DFT results

bare MgO(100) surface, surface O atom (bonded to 4 Mg, and to Ta of the adsorbate; 0.7 Å above the adsorbate-free surface's top heavy atom) beside intact adsorbed TaCl5, coverage 0.71 × 10¹⁴ cm⁻² by r2SCAN+rVV10 (remark: a bond of the surface opens) → r(O-Mg) 2.33 Å, O–Ta bond length to the adsorbate 1.93 Å